Task: estimate the r²SCAN result for InSb [Pmna].
Answer: maximum distance from Sb to its first-shell neighbors 3.191 Å